Computed values

a mean-field microkinetic model on rev-vdW-DF2 (worse than guessing on published processes) predicts that thermal ALD of Mo on Mo(110) from MoO2(acac)2, then B2H6 (doses: 10 Pa for 2 s then 100 Pa for 10 s, with 5 s purges, acac: acetylacetonate) (remark: this model missed its lab check; the model has no sink for the precursor's carbon, so any that stays limits growth; no growth of Mo, with solid B favoured; that may be false, as this functional puts deposition too far uphill) has a net growth per cycle (GPC) of Mo at 200 °C of 0.00 atoms/nm² and a net growth per cycle (GPC) of Mo at 300 °C of 0.00 atoms/nm².